DFT results

With PBEsol on rescaled r2SCAN geometries, we obtain for cleavage through a sheet of Li on Mo sites in the (100) plane of Mo [Im-3m] (2.52 Li per nm² or 1 per 4 primitive cells of the plane, neutral cell, cut between atomic planes 1.58 Å apart) (remark: not checked against measurements; may be of another magnetic state) a relaxed work of separation (both faces together) of 6.04 J/m².